Computed values

Task: estimate the r²SCAN result for AgHf₂ in I4/mmm.
Answer: (1/ρ)(dρ/dT) at 300 K 0.35 % per K, resistivity ρ at T = 77 K 3.6 μΩ·cm, ρ_wire (8 nm, 300 K, best of three axes) 40 μΩ·cm, current-weighted electron mean free path at 300 K 13 nm, Drude scattering time τ at 300 K 20 fs and Wiedemann–Franz electronic thermal conductivity at 300 K 40 W m-1 K-1

Q: What does r²SCAN give for Pd₃La₇ in P6₃mc?
A: The (1/ρ)(dρ/dT) at 300 K is 0.34 % per K, the resistivity ρ at T = 77 K is 71 μΩ·cm, the ρ_wire (8 nm, 300 K, best of three axes) is 240 μΩ·cm, the current-weighted electron mean free path at 300 K is 1.1 nm, the Drude scattering time τ at 300 K is 4.6 fs and the Wiedemann–Franz electronic thermal conductivity at 300 K is 2.4 W m-1 K-1.